Computed values

Formula & System & Functional & Remark & ¹⁷O quadrupolar coupling constant C_Q [MHz] \\
\hline
amorphous 4:2:3 indium-gallium-zinc oxide & O atom (bonded to 4 In at 2.08 to 2.24 Å), sample 5, generated by quenching, no defect introduced & HSE06 on r2SCAN geometries & such values missed their lab check; a learned potential made the glass & 2.15 \\